1. (010)-oriented monoclinic SrSnS₂ surface [P2₁/m, No. 11], 10.4 Å thin film: PBEsol ionization potential (IP) 3.83 eV
2. HfTiS₄, two-dimensional crystal: HSE06 ionization potential (IP) 6.69 eV
3. Rb2NiCl5 [I4mm], (100) surface, 10.5 Å film: r2SCAN+rVV10 ionization potential (IP) 6.83 eV
4. (112̄0)-oriented hexagonal KZnP surface [P6₃/mmc, No. 194], 8.1 Å thin film: PBEsol ionization potential (IP) 3.85 eV
5. (112̄0)-oriented rhombohedral Al₅As₂Sb₃ surface [R3m, No. 160], 4.2 Å thin film: r²SCAN ionization potential (IP) 5.58 eV
6. InGaPSb [Pmm2], (100) surface, 10.5 Å film: r2SCAN+rVV10 ionization potential (IP) 4.63 eV
7. (100)-oriented tetragonal Li₂BaAs₂ surface [I4/mmm, No. 139], 11.2 Å thin film: HSE03 ionization potential (IP) 2.73 eV
8. hexagonal SrTe (strontium telluride) [P6₃/mmc, No. 194], (101̄0) surface plane, 11.9 Å thin film: HISS+SOC ionization potential (IP) 5.67 eV
9. trigonal La₂SnI₂ [P3̄m1, No. 164], two-dimensional crystal, 3-layer-thick film: rVV10 ionization potential (IP) 4.56 eV
10. ScWN3 [P21/m], (010) surface, 6.9 Å film: TM ionization potential (IP) 4.40 eV
11. (112̄0)-oriented trigonal BaIrGeO₆ surface [P312, No. 149], 5.1 Å thin film: r²SCAN (remark: not the ground state) ionization potential (IP) 6.43 eV
12. (100)-oriented monoclinic Na₂ZnPH surface [P2₁/m, No. 11], 6.0 Å thin film: r2SCAN+rVV10 ionization potential (IP) 2.23 eV